Calculations on monoclinic (P21/c) Hf0.75Zr0.25O2 with Mg on 3.12% of the cation sites and compensating vacancies on 1.56% of the O sites (stress-free, one quasi-random Hf23Zr8MgO63 cell) with DFT-LDA yield an average clamped static dielectric constant of 17.5, a smallest principal value of εr^S (static) of 14.7, an intermediate principal static dielectric constant (strain-clamped) of 18.2 and a highest principal static k value at fixed strain of 19.7.
With DFT (PBEsol), we obtain for Ba/W co-substituted ZrO2 (monoclinic, P21/c) with cation fractions of 3.12% and 3.12%, respectively (fully relaxed, single Zr30BaWO64 SQS) an average clamped static dielectric constant of 22.2, a smallest principal value of εr^S (static) of 18.0, an intermediate principal static dielectric constant (strain-clamped) of 23.3 and a highest principal static k value at fixed strain of 25.4.